{"formula": "tetragonal CaTiO₃ perovskite", "xc": "r²SCAN", "remark": "no self-trapped carrier was found", "electron self-trapping energy [eV]": 0.00}
{"formula": "TaNbO₂N₂", "sg": "P2₁", "xc": "r²SCAN", "remark": "no self-trapped carrier was found", "electron self-trapping energy [eV]": 0.00, "electron self-trapping energy at a metal or metalloid site [eV]": 0.00}
{"formula": "Mg₂CdWO₆", "sg": "P1̄", "xc": "r²SCAN", "electron self-trapping energy [eV]": 0.66, "depth of the electron polaron state below the conduction band minimum [eV]": 1.72, "electron self-trapping energy at a metal or metalloid site [eV]": 0.66}
{"formula": "spinel ZnIn2O4", "sg": "Fd-3m", "xc": "r²SCAN", "remark": "no self-trapped carrier was found", "electron self-trapping energy [eV]": 0.00, "electron self-trapping energy at a metal or metalloid site [eV]": 0.00}
{"formula": "Ca₂SnO₄", "sg": "Pbam", "xc": "r²SCAN", "remark": "no self-trapped carrier was found", "electron self-trapping energy [eV]": 0.00}
{"formula": "NaGaO2", "sg": "Pna21", "xc": "r²SCAN", "remark": "no self-trapped carrier was found", "electron self-trapping energy [eV]": 0.00}
{"formula": "NaAu(SeO3)2", "sg": "P-1", "xc": "r2SCAN+rVV10", "electron self-trapping energy [eV]": 0.69, "depth of the electron polaron state below the conduction band minimum [eV]": 1.52, "depth of the small electron polaron state localised on gold [eV]": 1.52}
{"formula": "two-layer pseudowollastonite (CaSiO3)", "sg": "C2/c", "xc": "r²SCAN", "remark": "no self-trapped carrier was found", "electron self-trapping energy [eV]": 0.00}